Computed values

Within HSE06@PBE, tetragonal ordered Ga0.5Al0.5Sb [P-4m2, No. 115] is found to have a calculated band-gap energy of 1.0 eV.
tetragonal SrScB4C4 [P4/m, No. 83] was studied in PET-OMAD-S (machine-learned potential), where its lowest Γ-point phonon frequency excluding acoustic modes (imaginary reported as negative) equals 119.5 cm⁻¹.
Within PBEsol, tetragonal TaMoO4 [P-421m, No. 113] is found to have an average volume per atom of 11 Å³ per atom.
BaSc2HfO6 [P4/mmm] was studied in PBE, where its electron effective mass m* equals 0.61 mₑ.
monoclinic ordered Si0.5Ge2.5N4 [Pm, No. 6] (+1.6% biaxial strain in the (001) plane) was studied in r²SCAN, where its a-axis lattice constant equals 8.093 Å, its length of lattice vector b equals 3.101 Å, its c-axis lattice parameter equals 7.936 Å, its volumetric mass density equals 4.875 g/cc, its mean nearest-neighbour (NN) spacing equals 1.815 Å and its minimum first-shell coordination distance d_min of Si equals 1.735 Å.
Within PBE+D3(BJ), hexagonal CrVS4 [P-6m2, No. 187] (+6.75% shear strain between [11-20] and [0001]) is found to have a density of states N(E) averaged over approximately E_F ± 0.2 eV of 0.369 states/eV per atom, a spin polarisation in the vicinity of the Fermi level of -22.63 %, a maximum atom-resolved spin moment of 0.552 μB, an elastic strain energy of 3.358 meV per atom and a shear stress component of 0.784 GPa.
tetragonal BaCuTiO4 [I4mm, No. 107] was studied in MACE-MPA-0 (machine-learned potential), where its lowest Γ-point phonon frequency excluding acoustic modes (imaginary reported as negative) equals -284.5 cm⁻¹.
tetragonal PbZrO3 [P4mm, No. 99] (+1.5% biaxial strain in the (001) plane, other dimensions held) was studied in PBEsol, where its elastic strain energy equals 5.956 meV per atom and its average of the two in-plane principal stresses (tension taken as positive) equals 4.486 GPa.
Within GFN1-xTB (tight binding), trigonal ordered W0.25Mo0.75S0.75Se1.25 [P3m1, No. 156] (+0.8% biaxial strain in the (0001) plane) is found to have a calculated band-gap energy of 0.6 eV.
cubic HfTa3C4 [Pm-3m, No. 221] was studied in MACE-MPA-0 (machine-learned potential), where its enthalpy of formation equals -0.8 eV atom⁻¹.
Within AM05, Pb2SnNbO6 [P4/mmm] (at 15 GPa) is found to have an average volume per atom of 13 Å³ per atom.
tetragonal HfTiCN [P4/mmm, No. 123] was studied in PBEsol, where its volumetric mass density equals 9.749 g/cc, its mean nearest-neighbour (NN) spacing equals 2.198 Å, its a-axis lattice constant equals 3.109 Å, its c-axis lattice parameter equals 4.447 Å and its average Ti-site bond length (6 nearest neighbors) equals 2.207 Å.
Experiment gives unstrained MgO (magnesia, Fm-3m) a band gap of 7.8 eV. Within r²SCAN, MgO (+3% uniaxial strain along [111]) is found to have a calculated band-gap energy of 5.2 eV.
Ge2N2O [Cmc21] (+2% biaxial strain in the (100) plane) was studied in LDA, where its calculated direct gap E_g,dir equals 2.992 eV.
Within PBEsol, tetragonal KInClBr [P4mm, No. 99] is found to have a volumetric mass density of 3.980 g/cc, a mean nearest-neighbour (NN) spacing of 3.254 Å, an a-axis lattice constant of 3.817 Å, a c-axis lattice parameter of 7.710 Å and an average K-site bond length (14 nearest neighbors) of 3.529 Å.
Within LDA, rhombohedral Cd2PF [R-3m, No. 166] (at 5 GPa) is found to have an average volume per atom of 15 Å³ per atom.